Calculated properties

Formula & Symmetry & System & Functional & Remark & Result \\
\hline
Ga2AlBAs4 & Cm, #8 & - & GGA-PBEsol & - & E_form -0.16 eV atom⁻¹ \\
distrontium iridium tetroxide & I4/mmm, #139 & - & LAK & - & DOS near EF (about ±0.2 eV) 0.503 states/eV per atom \\
TaNb3S8 & P2/m, #10 & biaxially strained by +1.5% in the (001) plane, cell otherwise fixed & GFN1-xTB (tight binding) & doubtful: this method may have relaxed the cell to another structure than the given one & DOS near EF (about ±0.4 eV) 1.198 states/eV per atom; E_strain 4.866 meV per atom; average in-plane normal stress (+ tensile, − compressive) 2.844 GPa \\
Li2H2OS & Pm, #6 & - & SevenNet-l3i5+D3(BJ) (machine-learned potential) & - & atomic volume 10.5 Å^3/atom \\
BaSrZrTiO6 & Pmmm & -2.4% uniaxial strain along [010] & CHGNet 0.3.0 (machine-learned potential) & - & atomic volume 13.7 Å^3/atom \\
MoSSe & P3m1 & - & PBE+D3(BJ) & - & E_form -0.83 eV atom⁻¹ \\
Ba2NiCrO6 & P4/mmm & - & r2SCAN meta-GGA & - & magnetic moment per atom 0.20 μB/atom \\
Ga5YN6 & P3m1, #156 & - & r2SCAN meta-GGA & - & effective mass of electrons 0.18 m0 \\
SnSi3 & P-4m2, #115 & - & GGA-PBEsol & - & lowest zone-center optical phonon frequency (negative if imaginary) 88.91 cm⁻¹ \\
HfZrTi2O8 & P422, #89 & -4.5% [110] uniaxial strain, lateral dimensions fixed & HSE06 hybrid DFT & - & calculated minimum direct band gap 4.662 eV \\
Hf3ZrO8 & Amm2, #38 & uniaxially strained by -1.6% along [010] & GGA-PBEsol & doubtful & hole conductivity effective mass (directional harmonic mean) 1.143 m0 \\
Al3Cu & I4/mmm, #139 & - & GGA-PBE & - & Fermi-level density of states 0.343 states/eV per atom; average band velocity magnitude at EF 12.76 10⁵ m/s \\
In2TeSe & - & atomically thin sheet, +2% in-plane uniaxial strain perpendicular to the shortest lattice vector & HSE06 hybrid DFT & doubtful & ionization energy 5.78 eV \\
Ge2Al2Se5 & P-3m1, #164 & - & DFT-LDA & - & DOS near EF (about ±0.2 eV) 0.038 states/eV per atom \\
In2AlAs2Sb & P3m1, #156 & biaxially strained by -1.6% in the (0001) plane & GGA-PBEsol & - & E_strain 5.170 meV per atom; average in-plane normal stress (+ tensile, − compressive) -1.835 GPa \\
Ge3Si & P3m1, #156 & biaxially strained by -1.2% in the (0001) plane & GGA-PBEsol & - & E_strain 3.562 meV per atom; average in-plane normal stress (+ tensile, − compressive) -2.276 GPa \\